Calculated properties

Crystal & Space group & Case & Method & Remark & Result \\
\hline
orthorhombic AlNb$_{5}$ & No. 65 & - & r2SCAN & - & heat of formation -0.1 eV/atom \\
MgScCrS4 & Imma & - & B3LYP & - & calculated width of the largest electronic gap close to E$_{F}$ 2.724 eV; calculated HOMO-LUMO gap 2.724 eV; largest local magnetic moment (spin contribution) 2.937 μ_B \\
orthorhombic PtIr$_{5}$ & No. 65 & (100) slab, 5.8 Å film & HSEsol & - & vacuum work function 5.7 eV \\
monoclinic YLa$_{5}$Sb$_{6}$ & No. 12 & neutral interstitial copper atom ($\mathrm{Cu_{i}}$), 36-atom cell & HSE06 & - & near-Fermi-level density of states (DOS, window half-width ≈ 0.4 eV) 0.116 states/eV per atom \\
tetragonal ordered Cd$_{0.8}$Zn$_{0.2}$Te & No. 82 & (100) slab, 15.2 Å film & LDA & - & IP 5.3 eV \\
tetragonal Zr$_{2}$N$_{2}$O & No. 139 & (100) slab, 6.0 Å film & r2SCAN & - & calculated minimum direct energy gap 2.901 eV \\
orthorhombic Rb$_{2}$TeSe$_{2}$ & No. 36 & - & PET-OMat-S (machine-learned potential) & - & bulk modulus B 14 GPa \\
monoclinic Sc$_{3}$SbSe$_{2}$ & No. 15 & (010) slab, 11.7 Å film & PBEsol & - & vacuum work function 3.8 eV \\
rhombohedral Ir$_{3}$MoO$_{8}$ & No. 148 & neutral oxygen vacancy ($\mathrm{V_{O}}$) (next to 3 Ir), 24-atom cell & PBEsol & - & near-Fermi-level density of states (DOS, window half-width ≈ 0.4 eV) 0.349 states/eV per atom \\
cubic Fe$_{3}$Ge & No. 221 & (311) slab, 5.4 Å film & PBEsol & - & near-Fermi-level density of states (DOS, window half-width ≈ 0.2 eV) 0.837 states/eV per atom; spin polarization P close to the Fermi level -41.25 %; largest local magnetic moment (spin contribution) 2.662 μ_B \\
hexagonal GaBa & No. 194 & neutral gallium-on-barium antisite ($\mathrm{Ga_{Ba}}$), 24-atom cell & SCAN & doubtful & near-Fermi-level density of states (DOS, window half-width ≈ 0.4 eV) 0.733 states/eV per atom \\
tetragonal ScGeTaO$_{6}$ & No. 102 & hafnium substitutional on scandium ($\mathrm{Hf_{Sc}}$), 1 in 4 & r2SCAN & - & lattice parameter along the a axis 4.653 Å; cell length c 9.173 Å; mean distance between the dopant and its 6 nearest neighbours 2.079 Å; relative change in volume per atom 0.573 % \\